DFT results

| crystal | case | method | remark | result |
|---|---|---|---|---|
| Y/V co-substituted Pca2₁ HfO2 (Y on 9.38% of cation sites, V on 9.38% of cation sites) | stress-free, one quasi-random Hf26Y3V3O64 cell, lowest unconstrained path found for polarization reversal in 32 formula units | r2SCAN+rVV10 | not checked against measurements; the path passes a structure below both polar states | switching barrier 23.8 meV per formula unit |
| erbium-doped ZrO2 in the polar Pca2_1 phase, Er on 6.25% of cation sites with compensating V_O on 1.56% of O sites | (001) film at +2% biaxial strain, one quasi-random Zr30Er2O63 cell, lowest unconstrained path found for polarization reversal in 32 formula units | PBEsol | not checked against measurements; the path passes a structure below both polar states; its saddle is one of uniform reversal | switching barrier 9.9 meV per formula unit |
| GaN (wurtzite), Ca content 25% and Sn content 25% of cation sites | stress-free, one quasi-random Ga24Ca12Sn12N48 cell, lowest unconstrained path found for polarization reversal in 48 formula units | HSE06 on r2SCAN+rVV10 geometries | not checked against measurements | switching barrier 62.8 meV per formula unit |
| Ca/Ta co-substituted Pca2₁ ZrO2 (Ca on 6.25% of cation sites, Ta on 12.5% of cation sites) | stress-free, one quasi-random Zr26Ta4Ca2O64 cell, lowest unconstrained path found for polarization reversal in 32 formula units | HSE06 on r2SCAN+rVV10 geometries | not checked against measurements | switching barrier 24.9 meV per formula unit |
| GaN (wurtzite), Ca content 16.7% and Sn content 16.7% of cation sites | stress-free, one quasi-random Ga32Ca8Sn8N48 cell, uniform polarization reversal through the layered hexagonal structure | r2SCAN+rVV10 | not checked against measurements | switching barrier 316.0 meV per formula unit; energy of the reversed state relative to the start, with the dopants left in place -2.7 meV per formula unit; spontaneous polarization (half the charge switched along c) 119.7 μC/cm² |
| AlN (wurtzite), In content 12.5% and Gd content 12.5% of cation sites | stress-free, one quasi-random Al36In6Gd6N48 cell, uniform polarization reversal through the layered hexagonal structure | HSE06 on r2SCAN+rVV10 geometries | not checked against measurements | switching barrier 272.3 meV per formula unit |
| polar orthorhombic (Pca21) HfO2 with uncompensated vacancies on 3.12% of the O sites | (111) film at 0% biaxial strain, Hf32O62 cell, lowest unconstrained path found for polarization reversal in 32 formula units | HSE06 on r2SCAN+rVV10 geometries | not checked against measurements; a path that begins at a vacancy wasn't tried | switching barrier 52.1 meV per formula unit |
| wurtzite AlN with Ca on 8.33% of the cation sites and Hf on 8.33% of the cation sites | (0001) film at -1% biaxial strain, one quasi-random Al40Ca4Hf4N48 cell, uniform polarization reversal through the layered hexagonal structure | r²SCAN | not checked against measurements | switching barrier 440.1 meV per formula unit; energy of the reversed state relative to the start, with the dopants left in place 17.3 meV per formula unit; spontaneous polarization (half the charge switched along c) 127.8 μC/cm² |
| europium-doped HfO2 in the polar Pca2_1 phase, Eu on 12.5% of cation sites with compensating V_O on 3.12% of O sites | stress-free, one quasi-random Hf28Eu4O62 cell, uniform polarization reversal with the polar and spacer layers swapping roles | r2SCAN+rVV10 | not checked against measurements | switching barrier 51.0 meV per formula unit; energy of the reversed state relative to the start, with the dopants left in place 46.2 meV per formula unit; spontaneous polarization (half the charge switched along c) 42.6 μC/cm² |
| Ca/Nb co-substituted Pca2₁ HfO2 (Ca on 3.12% of cation sites, Nb on 6.25% of cation sites) | stress-free, one quasi-random Hf29Nb2CaO64 cell, uniform polarization reversal through the tetragonal structure | PBEsol | not checked against measurements | switching barrier 66.5 meV per formula unit; energy of the reversed state relative to the start, with the dopants left in place -3.8 meV per formula unit; spontaneous polarization (half the charge switched along c) 54.6 μC/cm² |
| beryllium-doped ZrO2 in the polar Pca2_1 phase, Be on 3.12% of cation sites with compensating V_O on 1.56% of O sites | (111) film at +2% biaxial strain, one quasi-random Zr31BeO63 cell, uniform polarization reversal through the tetragonal structure | r2SCAN+rVV10 | not checked against measurements | switching barrier 29.9 meV per formula unit; energy of the reversed state relative to the start, with the dopants left in place 14.2 meV per formula unit; spontaneous polarization (half the charge switched along c) 41.8 μC/cm²; spontaneous polarization (normal to the film) 23.9 μC/cm² |
| yttrium-doped HfO2 in the polar Pca2_1 phase, Y on 12.5% of cation sites with compensating V_O on 3.12% of O sites | (001) film at +2% biaxial strain, one quasi-random Hf28Y4O62 cell, lowest unconstrained path found for polarization reversal in 32 formula units | PBEsol | not checked against measurements | switching barrier 34.1 meV per formula unit |
| wurtzite AlN with Zn on 8.33% of the cation sites and Zr on 8.33% of the cation sites | (0001) film at -2% biaxial strain, one quasi-random Al40Zn4Zr4N48 cell, lowest unconstrained path found for polarization reversal in 48 formula units | PBEsol | not checked against measurements | switching barrier 90.6 meV per formula unit |
| wurtzite AlN with Zn on 16.7% of the cation sites and Ti on 16.7% of the cation sites | (0001) film at +1% biaxial strain, one quasi-random Al32Zn8Ti8N48 cell, lowest unconstrained path found for polarization reversal in 48 formula units | r²SCAN | not checked against measurements | switching barrier 74.7 meV per formula unit |
| strontium-doped HfO2 in the polar Pca2_1 phase, Sr on 6.25% of cation sites with compensating V_O on 3.12% of O sites | (111) film at -2% biaxial strain, one quasi-random Hf30Sr2O62 cell, uniform polarization reversal with the polar and spacer layers swapping roles | LDA | not checked against measurements | switching barrier 75.6 meV per formula unit; energy of the reversed state relative to the start, with the dopants left in place 67.3 meV per formula unit; spontaneous polarization (half the charge switched along c) 50.4 μC/cm² |
| anion-doped polar o-Hf0.5Zr0.5O2 with 1.56% of the anion sites occupied by C and 1.56% of the O sites vacant as charge compensation | stress-free, one quasi-random Hf16Zr16CO62 cell, uniform polarization reversal with oxygen crossing the cation planes, through Pbcm | PBEsol | not checked against measurements | switching barrier 172.9 meV per formula unit; energy of the reversed state relative to the start, with the dopants left in place -3.1 meV per formula unit; spontaneous polarization (half the charge switched along c) 73.7 μC/cm² |
| polar orthorhombic (Pca21) Hf0.5Zr0.5O2 with Sc on 3.12% of the cation sites and F on 1.56% of the anion sites | stress-free, one quasi-random Zr16Hf15ScO63F cell, uniform polarization reversal with the polar and spacer layers swapping roles | PBEsol | not checked against measurements; another path to the same state is lower | switching barrier 101.2 meV per formula unit |
| neodymium-doped ZrO2 in the polar Pca2_1 phase, Nd on 6.25% of cation sites with compensating V_O on 1.56% of O sites | (001) film at -2% biaxial strain, one quasi-random Zr30Nd2O63 cell, lowest unconstrained path found for polarization reversal in 32 formula units | PBEsol | not checked against measurements | switching barrier 29.7 meV per formula unit |
| Se-substituted polar orthorhombic Hf0.5Zr0.5O2 (Pca2_1) with Se on 1.56% of the anion sites | stress-free, one quasi-random Hf16Zr16O63Se cell, uniform polarization reversal through the tetragonal structure | PBEsol | not checked against measurements; the tetragonal structure is distorted | switching barrier 81.7 meV per formula unit; energy of the reversed state relative to the start, with the dopants left in place 4.1 meV per formula unit; spontaneous polarization (half the charge switched along c) 54.9 μC/cm² |
| Mg/W co-substituted Pca2₁ HfO2 (Mg on 3.12% of cation sites, W on 3.12% of cation sites) | stress-free, one quasi-random Hf30MgWO64 cell, uniform polarization reversal with the polar and spacer layers swapping roles | LDA | not checked against measurements | switching barrier 114.0 meV per formula unit; energy of the reversed state relative to the start, with the dopants left in place -0.8 meV per formula unit; spontaneous polarization (half the charge switched along c) 56.4 μC/cm² |
| Sr/Ta co-substituted Pca2₁ HfO2 (Sr on 3.12% of cation sites, Ta on 6.25% of cation sites) | stress-free, one quasi-random Hf29Ta2SrO64 cell, lowest unconstrained path found for polarization reversal in 32 formula units | r2SCAN+rVV10 | not checked against measurements | switching barrier 58.5 meV per formula unit |
| AlN (wurtzite), Ca content 16.7% and Si content 16.7% of cation sites | (0001) film at 0% biaxial strain, one quasi-random Al32Ca8Si8N48 cell, uniform polarization reversal through the layered hexagonal structure | HSE06 on r2SCAN+rVV10 geometries | not checked against measurements | switching barrier 483.9 meV per formula unit |
| wurtzite AlN:Zr with 6.25% cation-site substitution and 2.08% of cation sites vacant for charge compensation | (0001) film at +3% biaxial strain, one quasi-random Al44Zr3N48 cell, uniform polarization reversal through the layered hexagonal structure | r²SCAN | not checked against measurements | switching barrier 150.7 meV per formula unit; energy of the reversed state relative to the start, with the dopants left in place 0.1 meV per formula unit; spontaneous polarization (half the charge switched along c) 110.4 μC/cm² |
| wurtzite Al0.75Sc0.25N:Zr with 6.25% cation-site substitution and 2.08% of cation sites vacant for charge compensation | (0001) film at -3% biaxial strain, one quasi-random Al32Sc12Zr3N48 cell, lowest unconstrained path found for polarization reversal in 48 formula units | r2SCAN+rVV10 | not checked against measurements | switching barrier 75.7 meV per formula unit |